Simulation summary

Compound  Space group  System  Functional  Remark  Result
cubic scandium oxide  No. 206  N substituting for O (NO), total magnetic moment 0 μB for q = +1 and 1 μB for q = 0  DFT (r2SCAN)  a lower electronic state was found; one vibration describes it poorly; such values missed their lab check  S (q = +1, from the q = 0 geometry) 22; ħω_eff, charge state q = +1, along the +1/0 configuration coordinate 71 meV; S (q = 0, from the q = +1 geometry) 75; ħω_eff, charge state q = 0, along the +1/0 configuration coordinate 45 meV
N on Si's site with added H near the interface of pseudomorphic Si0.75Ge0.25 on Si(001)  -  0.3 Å into the Si0.75Ge0.25 from interface 1  HISS  one site in one model; not checked against measurements  binding energy Eb referenced to an isolated H atom, positive for a bound state, with the defect charge unchanged at +1 2.40 eV; binding energy Eb referenced to an isolated H atom, positive for a bound state, with the defect charge unchanged at -1 2.12 eV
elementary step SiH(CH3)3* → SiH(CH3)2* + CH3* on the Ir(111) surface precovered by acetylacetonate (3.1 per nm²)  -  1.61 nm² cell, acac: acetylacetonate  RPBE//rev-vdW-DF2  the layer has a lower arrangement that the search missed; the layer rearranges into a lower form than its reference; the search may have missed a lower arrangement of the layer; the barrier may be too low, as DFT didn't follow the whole path; the reactant is unbound in this method, so this means little  energy barrier for the surface reaction from the adsorbed initial state 3.51 eV
wurtzite AlN  P63mc  Cr on Al's site, charge +2, spin 1/2, about Cs symmetry, nucleus: Al with 4 N at 1.86 to 1.99 Å, 3.11 Å from the atom with the most spin, mean of 4 alike  PBEsol on HSE06 geometries  -  ²⁷Al nuclear quadrupole coupling constant (NQCC) 9.23 MHz; ∫(ρ↑ − ρ↓) dV over the atom's Voronoi cell 0.006 electrons
magnesium zinc selenide MgZn7Se8  No. 216  Ru substituting for Mg (RuMg), atomically ordered alloy  DD-RSH-CAM  -  shortest Ru–Se bond length, q = -1 2.52 angstrom; distance of the Ru atom from the lattice site, charge -1 0.01 angstrom
gallium zinc oxide (amorphous, 2 Ga per 1 Zn)  -  O atom (bonded to 2 Ga and 1 Zn at 1.83 to 1.91 Å), defect-free quenched configuration #3  HSE06 on r²SCAN geometries  such values missed their lab check; a learned potential made the glass  ¹⁷O NMR quadrupolar coupling parameter C_Q 6.83 MHz
hexagonal germanium dioxide  -  K at an interstitial site (K_{i}), each chemical potential set to the energy per atom of the pure element  hybrid DFT (HSE06)  a lower state may be missing; not checked against measurements  defect formation energy E^f for a mid-gap Fermi level -1.36 eV; q minimizing the formation energy E_f(q) at EF = Eg/2 above the VBM 1 e; formation energy at the VBM for charge state +1 -4.15 eV
monoclinic ZrO2  P21/c  S on O's site, on the 4e site with 3 Zr + 1 O neighbours at a mean 2.21 Å  hybrid DFT (HSE06)  a charge may not be stable; the host's gap may be too narrow  (0/-2) defect level below the bottom of the conduction band 0.04 eV
Si(100)-2×1 surface saturated with H–Si–Si–NH2 dimers, all oriented the same way within a row  -  N atom (in N2, which has no bond to the surface; bonded to N; one of 2 alike) of reacted N2O (split into N2 (with no bond to the surface) and O (on Si)), at a coverage of 0.85/nm²  HSE06 ΔSCF on r²SCAN+rVV10 geometries  not checked against measurements; other products may be lower; less sure, as electrons probably drifted into a level that the hole pulls down; a charge-transfer final state, so the main line may lie higher  N 1s binding energy shift relative to N bonded to N in gas-phase N2O -2.68 eV
GaAs (110) surface, otherwise clean  -  reaction PH3(g) + Cl* → PH2* + HCl(g) (exchange with a surface group; the molecule's H atom bonds to the surface group's Cl atom, and the rest of the molecule stays on the surface) at a surface Ga atom, neighbouring As atom carrying H, lateral cell area 1.35 nm²  r²SCAN+rVV10  not checked against measurements; a lower path may exist; the barrier may be largely the molecule's release from another site  activation energy from the adsorbed state 1.69 eV; transition state energy with respect to the isolated reactants 0.63 eV; reverse activation energy from the adsorbed products 0.00 eV; energetic span δE, max(Ej − Ei) with state j after state i, desorption included 2.09 eV
ClF3 adsorbed on hydroxylated bixbyite In2O3(111), with 3.4 bridging OH per nm²  -  coverage 0.56 per nm², intact  RPBE-D3//r²SCAN+rVV10  not checked against measurements; partly dissociated, with a bond stretched by over 18%; at best metastable, as a reacted form is lower in r2SCAN+rVV10  E_ads (negative for stable adsorption) -1.44 eV
bare Nb(110) substrate  -  ordered monolayer of the carboxylic acid C19H38O2 (R-COOH → RCOO* + ½ H2, R = octadecyl), areal density 3.72 nm⁻², 2-molecule supercell  optB88-vdW on rev-vdW-DF2 geometries  this kind of calculation missed its lab check; such changes were mostly too negative; noisy by about 0.05 eV; a carboxylate has bent over, and binds through its carbon too  change in work function after coating (Δφ) -0.97 eV
amorphous 4:1:1 indium-gallium-zinc oxide  -  In atom (bonded to 6 O; 3.53 Å from the defect) at an O vacancy (charge 0; the missing O was bonded to 2 In and 1 Ga; nearest metals Ga at 1.6 Å, In at 1.8 Å, In at 2.5 Å, In at 3.3 Å and In at 3.5 Å)  DFT (r2SCAN)  not checked against measurements; a learned potential made the glass; with the core hole its sign may differ  initial-state In 1s core-level binding energy shift relative to the In average in the defect-free film -0.15 eV; ΔEB(In 1s, initial state) with respect to the same site in the defect-free cell -0.12 eV
NH3 on Cp-precovered Mo(321) (2.4 Cp/nm²)  -  A = 1.67 nm²  RPBE//rev-vdW-DF2  the same calculation in rev-vdW-DF2 missed its lab check on clean surfaces; the layer has a lower arrangement that the search missed  adsorption energy (negative values indicate binding) -0.03 eV
gas-phase formation of WO(NH2)2F2 and HF from WO(NH2)F3 and NH3 by protonolysis  -  -  collision-limit rate theory on PBE0-D3(BJ)//ωB97X-D3(BJ)  the same calculation in ωB97M-V missed its lab check on rates; no saddle was found, and the real rate may be far lower  common logarithm of an upper bound on the second-order rate coefficient in cm³ molecule⁻¹ s⁻¹ at 100 °C in the infinite-pressure limit -15.4; common logarithm of an upper bound on the second-order rate coefficient in cm³ molecule⁻¹ s⁻¹ at 200 °C in the infinite-pressure limit -14.2; common logarithm of an upper bound on the second-order rate coefficient in cm³ molecule⁻¹ s⁻¹ at 300 °C in the infinite-pressure limit -13.4; common logarithm of an upper bound on the second-order rate coefficient in cm³ molecule⁻¹ s⁻¹ at 400 °C in the infinite-pressure limit -12.8
Al adatom on bare TaC(100)  -  -  transition-state theory on rev-vdW-DF2 with r²SCAN+rVV10's prefactor  the same calculation in r2SCAN+rVV10 missed its lab check on barriers  rate constant k_hop(25 °C) per path, easiest direction 1.1e+06 s⁻¹; rate constant k_hop(100 °C) per path, easiest direction 2.1e+07 s⁻¹; rate constant k_hop(250 °C) per path, easiest direction 6.1e+08 s⁻¹; rate constant k_hop(400 °C) per path, easiest direction 4e+09 s⁻¹
niobium disilicide  No. 180  freestanding 1.2 nm thick membrane with (10-10) surface orientation, made, 17 atomic planes thick, silicon outermost on each side, initially 0.66 Å from the silicon plane beneath, conduction along [0001] at 300 K  PBEsol on rescaled r²SCAN geometries  not checked against measurements  Sharvin conductance per width GSh/W at a Fermi-level offset of -0.2 eV 3.51 G₀/nm; Sharvin conductance per width GSh/W at a Fermi-level offset of -0.1 eV 4.25 G₀/nm; Sharvin conductance per width GSh/W at a Fermi-level offset of +0.1 eV 4.91 G₀/nm; Sharvin conductance per width GSh/W at a Fermi-level offset of +0.2 eV 3.53 G₀/nm
otherwise H-terminated Ge(001)-(2×1)  -  reaction CH3* + H* → CH4(g) (recombinative desorption) at neighbouring atoms of two dimers in one row (Ge-CH3 and Ge-H), surface supercell of 2.56 nm²  r²SCAN+rVV10  this method missed its lab check on barriers  reaction barrier 2.55 eV; reverse activation energy from the adsorbed products 1.40 eV
wurtzite gallium nitride  -  Mn–Li complex (MnGa–LiGa), charge -1, Cs symmetry, local vibrational mode: the 5th highest of 7, in a phonon gap  DFT (r2SCAN)  -  fractional contribution of the defect's lithium atom to the kinetic energy of the mode 0.34; modal KE fraction (N neighbour, 2.02 Å from defect Li) 0.20; modal KE fraction (N neighbour, 1.99 Å from defect Li) 0.07; modal KE fraction (N neighbour, 2.00 Å from defect Li) 0.05; angle between the c axis and the displacement of the defect Li atom 32 degrees
a-Ga2O3  -  one Kr atom, energetically preferred site in one glass model, centered 1.38 Å from the nearest atom of the unperturbed network, closest approach Kr–O at 2.78 Å  r²SCAN+rVV10  not checked against measurements; a learned potential made the glass; bonds of the glass change  E(host + dissolved gas) − E(host) − E(free gas) 1.05 eV; vibrational zero-point contribution to the solution energy E_sol 0.02 eV
aqueous conversion of [Hf(C2H4NO2)(C2H5NO2)(OH)(H2O)3]²⁺ (pentagonal bipyramidal, singlet, ligand bound by 1 amine N and 2 carboxyl O, protonated at amine N) to [Hf(C2H5NO2)2(OH)2(H2O)3]²⁺ (dodecahedral, singlet, ligand bound by 3 carboxyl O, protonated at amine N ×2)  -  balanced by liquid water; ligand, in any protonation state: glycinate  ωB97M-V/SMD//B3LYP-D4 with 12 explicit outer waters and a learned potential's vibrations  not checked against measurements; unsure by about 10 kJ/mol  standard Gibbs energy difference (products − reactants) at 25 °C 18.0 kJ mol⁻¹
PtF6 on Si-terminated PtSi(011) (cell axes b < a < c) pre-covered with 5.7 Cl/nm²  -  A = 1.58 nm²  r²SCAN+rVV10//rev-vdW-DF2  the same calculation in rev-vdW-DF2 missed its lab check on clean surfaces; the surface itself rearranges; the layer rearranges into a higher form than its reference, and a lower one may exist; an adsorbed state may be short-lived; it may split as it lands  ΔE_ads relative to the clean surface (positive = weaker adsorption) 2.32 eV
hafnium oxide  No. 29  Si substituting for Hf (SiHf), total magnetization (μB): 0 for q = 0, 1 for q = -1, metastable minimum for q = 0  DD-r²SCAN  -  configuration coordinate displacement ΔQ for the 0/-1 transition 5.36 amu^½ Å; peak atomic displacement for the 0/-1 charge-state pair 0.48 angstrom
sulfur ingress at the Si/Ti-terminated (0001) face of Ti5Si3  -  2.1 sulfur atoms nm⁻², surface to subsurface (depth ≤ 2.15 Å), most stable site in each region  rev-vdW-DF2  not checked against measurements  effective barrier for the overall process, ZPE not included 2.89 eV; barrier zero-point correction ΔZPE 0.01 eV; pre-exp. factor (300 °C) 2.7e+12 s⁻¹
gas-phase formation of Mo(CH3O)2Cl3 and HCl from Mo(CH3O)Cl4 and CH3OH by protonolysis  -  -  transition-state theory with Eckart tunneling on r²SCAN-D4//ωB97X-D3(BJ)  the same calculation in ωB97M-V missed its lab check on rates; overstated, as the saddle lies below the reactants  log10 rate constant (cm3 molecule-1 s-1, 100 °C, high-P limit) -11.8; log10 rate constant (cm3 molecule-1 s-1, 200 °C, high-P limit) -12.5; log10 rate constant (cm3 molecule-1 s-1, 300 °C, high-P limit) -12.9; log10 rate constant (cm3 molecule-1 s-1, 400 °C, high-P limit) -13.1
Ga3AlP4  P-43m  Pd on Al's site, an ordered alloy  r²SCAN with HSE06 band edges  a charge may not be stable  most positive thermodynamically stable charge state 2 e; lowest stable defect charge state -3 e
hexagonal lanthanum oxide  -  Hf–F complex (HfLa–FO), -1 charge state, spin-1/2, at the O site with 6 La neighbors at an average distance of 2.73 Å, near-C1 symmetry  PBEsol on HSE06 geometries  the cell is far too small for this state  combined contribution of all fluorine atoms to the net spin magnetisation 0.00 electrons; combined contribution of all hafnium atoms to the net spin magnetisation 0.01 electrons; combined contribution of all lanthanum atoms to the net spin magnetisation 0.58 electrons; combined contribution of all oxygen atoms to the net spin magnetisation 0.41 electrons
a single Co adatom on Cu(111) with Zn in a quarter of its top layer  -  -  r²SCAN+rVV10  this method missed its lab check on metal adatoms; the added element's arrangement is assumed  E_ads (vs. isolated atom, negative = bound) -3.100 eV
alpha-Al2O3  R-3c  Y on Al's site next to a vacancy of Al, charge -3  DFT (r2SCAN)  -  O Bader charge (one atom, 4.1 Å from the defect center) -1.64 e; O Bader charge (one atom, 4.3 Å from the defect center) -1.65 e; O Bader charge (one atom, 4.5 Å from the defect center) -1.64 e; O Bader charge (one atom, 4.6 Å from the defect center) -1.63 e; Al Bader charge (one atom, 5.0 Å from the defect center) 2.51 e
first transition state in the aqueous cleavage of the Si-P bond of Si(OH)3-PH2 (a cluster model of phosphorus-doped silicon) by water  -  3 further explicit waters, in pure water, associative path; at this point: Si-O forms  B3LYP-D4/C-PCM  -  Si-P bond distance (bond to the leaving group) 2.256 angstrom; absolute value of the imaginary frequency 124 cm⁻¹; internuclear distance of the nascent Si–O bond 2.353 angstrom; attack angle relative to the bond to the leaving group 79 degrees
structurally rearranged model of a-Si3N4 with F and NH species  -  one impact of a neutral 15 eV Ar atom, incident along the surface normal, aim point 0.1 Å from the topmost Si, trajectory 0.69 Å from F (0.6 Å above the top) and 0.10 Å from Si (0.8 Å below the top), T = 0 K, depth measured down from the topmost host atom (negative above)  r²SCAN molecular dynamics  one trajectory, not a mean; a learned potential made the glass  instantaneous depth of the bombarding particle 58.3 fs into the trajectory -0.88 angstrom; instantaneous depth of the bombarding particle 88.3 fs into the trajectory -0.91 angstrom; instantaneous depth of the bombarding particle 110.8 fs into the trajectory -1.23 angstrom; instantaneous depth of the bombarding particle 131.8 fs into the trajectory -1.61 angstrom; instantaneous depth of the bombarding particle 173.8 fs into the trajectory -2.45 angstrom; instantaneous depth of the bombarding particle 194.8 fs into the trajectory -2.88 angstrom
HZO  No. 7  C substituting for O (CO), O site, 2 Hf + 2 Zr neighbours at a mean 2.19 Å, net moment 1 μB at charge -1 and 0 μB at charge -2  hybrid DFT (HSE06)  one charge is never the lowest (negative U)  (-1/-2) defect level above the top of the valence band 2.92 eV; (-1/-2) defect level below the bottom of the conduction band 2.70 eV